| Crystal | Space group | Method | Effective mass of electrons [m₀] |
|---|---|---|---|
| SnHfSi2O8 | P2 | RPBE | 0.50 |